formula; system; functional; maximum distance from Si to its first-shell neighbors [Å]; lattice strain perpendicular to the (001) planes [%]
γ-Li2BeSiO4; -1.5% equibiaxial strain in (001); GGA-PBEsol; 1.646; 1.278